DFT results

We ran r²SCAN+rVV10 on CsAg2AuTe2 (space group C2/m) and found that its net magnetic moment μ is 0.0 Bohr magnetons per atom.
When Al<sub>2</sub>SnO<sub>5</sub> (space group #15) is calculated with r²SCAN+rVV10, the net magnetic moment μ is 0.0 Bohr magnetons per atom.
When CsCl-type LiAu (space group Pm-3m) is calculated with r2SCAN, the net magnetic moment μ is 0.0 Bohr magnetons per atom.
When Li2TcI6 (space group R-3) is calculated with r²SCAN+rVV10, the net magnetic moment μ is 0.0 Bohr magnetons per atom.
We ran r2SCAN on Gd<sub>2</sub>O<sub>2</sub>(CN<sub>2</sub>) (space group #164) and found that its net magnetic moment μ is 0.0 Bohr magnetons per atom.
When Lu2Re3Si5 (space group P4/mnc) is calculated with r2SCAN, the net magnetic moment μ is 0.0 Bohr magnetons per atom.
We ran r2SCAN on spinel Dy<sub>2</sub>CdS<sub>4</sub> (remark: 4f moments left out) and found that its net magnetic moment μ is 0.0 Bohr magnetons per atom.
When kesterite Cu<sub>2</sub>BeSnS<sub>4</sub> is calculated with r²SCAN+rVV10, the net magnetic moment μ is 0.0 Bohr magnetons per atom.
We ran r2SCAN on CaCdHf2O6 (space group R3) and found that its net magnetic moment μ is 0.0 Bohr magnetons per atom.
When FeSi-type OsSi (space group P213) is calculated with r²SCANh, the net magnetic moment μ is 0.0 Bohr magnetons per atom.
When Ta<sub>2</sub>CrB<sub>2</sub> (space group #127) is calculated with r²SCAN+rVV10, the net magnetic moment μ is 0.0 Bohr magnetons per atom.
We ran r²SCAN+U on Mg24ZnNi7O32 (space group Pm-3m) and found that its net magnetic moment μ is 0.0 Bohr magnetons per atom.
We ran r2SCAN on V<sub>4</sub>Al<sub>2</sub>CN (space group #164) and found that its net magnetic moment μ is 0.0 Bohr magnetons per atom.
We ran r2SCAN on Ag2ZnSiS4 (space group I-42m) and found that its net magnetic moment μ is 0.0 Bohr magnetons per atom.
When YRhO<sub>3</sub> (space group #62) is calculated with HSE06, the net magnetic moment μ is 0.0 Bohr magnetons per atom.
We ran r²SCAN+rVV10 on ordered GaSe<sub>0.5</sub>S<sub>2.5</sub> (space group #1) and found that its net magnetic moment μ is 0.0 Bohr magnetons per atom.
We ran r2SCAN on HfVN<sub>2</sub> (space group #194) (remark: the magnetic order is undecided) and found that its net magnetic moment μ is 0.0 Bohr magnetons per atom.
When CrSnSe<sub>3</sub> (space group #148) is calculated with r²SCAN+rVV10, the net magnetic moment μ is 0.6 Bohr magnetons per atom.
We ran PBEsol on HfMnSb<sub>2</sub> (space group #164) and found that its net magnetic moment μ is 0.8 Bohr magnetons per atom.
When GdPt<sub>2</sub>In<sub>5</sub>Sn<sub>2</sub> (space group #139) is calculated with r2SCAN, the net magnetic moment μ is 0.0 Bohr magnetons per atom.
We ran r2SCAN on clinokurchatovite (CaMgB<sub>2</sub>O<sub>5</sub>) and found that its net magnetic moment μ is 0.0 Bohr magnetons per atom.
We ran HSE06 on Ba<sub>3</sub>AgCr<sub>4</sub>(PO<sub>4</sub>)<sub>8</sub> (space group #1) (remark: the magnetic order is undecided) and found that its net magnetic moment μ is 0.1 Bohr magnetons per atom.
When Sr3Zr4Ge(AsO4)8 (space group Cm) is calculated with r²SCANh, the net magnetic moment μ is 0.0 Bohr magnetons per atom.
We ran r²SCANh on Sr<sub>16</sub>Y<sub>7</sub>Bi<sub>8</sub>SiO<sub>48</sub> (space group #2) and found that its net magnetic moment μ is 0.0 Bohr magnetons per atom.